Computed values

Formula & Case & Method & Remark & Result \\
\hline
amorphous Si3N4, surface groups: 4.3 NH2/nm² + 4.3 NH/nm² & MoCl5 adsorbed on a full inhibitor layer of 1,2,4-triazole (bound by triazole + NH2* → C2H2N3* + NH3; 3.4 per nm²), less one molecule per cell,, 1.16 nm² cell, gas at 10 Pa & transition-state theory on r²SCAN+rVV10 & not checked against measurements; one patch of a glass that a learned potential made; the slab has a lower form; with estimated vibrations & log10 of the equilibrium fractional coverage by the intact molecule at 400 °C, ignoring reactions -2.1 \\
a-SiO2 (4.1 OH/nm²) & Mo(CO)6 adsorbed on a full inhibitor layer of pivalic acid (bound by tBuCOOH + OH* → C5H9O2* + H2O; 2.8 per nm²), 1.45 nm² cell, gas at 10 Pa & transition-state theory on r²SCAN+rVV10 & not checked against measurements; one patch of a glass that a learned potential made; the slab has a lower form; with estimated vibrations & log10 of the equilibrium fractional coverage by the intact molecule at 250 °C, ignoring reactions -8.0 \\
(2×1) oxygen-covered W(110) surface (½ ML in threefold sites) & H2 adsorbed, 1.13 nm² cell, gas at 10 Pa & transition-state theory on rev-vdW-DF2//r²SCAN+rVV10 & not checked against measurements & log10 of the equilibrium fractional coverage by the intact molecule at 250 °C, ignoring reactions -6.6 \\